Calculated properties

r2SCAN gives tetragonal HgPd5As [P4/mmm] a ΔH_f of -0.33 eV per atom.
PBEsol predicts that Zr6Ni2N [C2/m] has a ΔH_f of -0.69 eV per atom.
r²SCAN+rVV10 gives orthorhombic InY5Te4 [Immm] a ΔH_f of -1.38 eV per atom.
r2SCAN predicts that orthorhombic LaCaGe3 [Cmcm] has a ΔH_f of -0.62 eV per atom.
r²SCAN+rVV10 gives rhombohedral CaK4Br6 [R-3c] a ΔH_f of -2.07 eV per atom.
LDA gives hexagonal ordered Hf2Ga0.5Al0.5C [P-6m2] a ΔH_f of -0.78 eV per atom.
r2SCAN predicts that orthorhombic NiZr3 [Cmcm] has a ΔH_f of -0.22 eV per atom.
r²SCANh gives monoclinic ordered Cu2Hg0.875Zn0.125GeS4 [Cm] a ΔH_f of -0.44 eV per atom.